DFT results

Fe2Ge (P-62m, no. 189) by r²SCAN → imaginary dielectric function ε2 (interband only) at 3 eV 10, imaginary dielectric function ε2 (interband only) at 5 eV 10
Ag3O8P2 (P1, no. 1) by r²SCAN → CBM effective mass 2.50 m₀
LaCeBeN3 (P21/m) by r²SCAN → splitting of the top two valence bands 0.00 eV
BaO21V8 (P-1, no. 2) by HSE06 → calculated energy gap including spin-orbit interaction 2.41 eV
CrO6Y3 (R-3, no. 148) by HSE06 → calculated smallest valence-to-conduction band separation at the same k-point 4.85 eV
Cu4Mg5Zn (P4/mmm, no. 123) by r²SCAN → ρλ along the worst axis 11.0 ×10⁻¹⁶ Ω m²
Al3NiTa2 (R-3m, no. 166) by r²SCAN → compression modulus 184 GPa
AlNV3 (Cmcm, no. 63) by r²SCAN → V/N 12 A^3/atom
HgAs2O6 (P-31m) by r²SCAN → splitting of the top two valence bands 0.00 eV
CsLaS4Si (P21/m, no. 11) by r2SCAN+rVV10 → per-atom electron population of the occupied Cs(5p) states 6.0, centroid of the occupied Cs 5p PDOS (E_VBM = 0) -7.28 eV, per-atom electron population of the occupied La(5d) states 1.7, per-atom electron population of the occupied La(4f) states 0.2, centroid of the occupied La 4f PDOS (E_VBM = 0) -1.14 eV, per-atom electron population of the occupied Si(3p) states 2.2
C12H13NO2 (P21, no. 4) by r2SCAN+rVV10 → hole mass 21° off [101] 6.3 m₀, hole effective mass along the b axis 8.6 m₀, hole mass 2° off [10−1] 8.8 m₀
ruthenia (Pbcn, no. 60) by r²SCAN → shear modulus 99.0 GPa, modulus of elasticity 262 GPa, lateral contraction ratio ν 0.33, ρ_calc 7.12 g/cc, bulk modulus 244 GPa, AU 1.1; vs experiment: RuO2 (rutile, P42/mnm): bulk modulus 270 GPa (isothermal); RuO2 (tetragonal, P42/mnm): density 6.97 g/cm³ (relative density)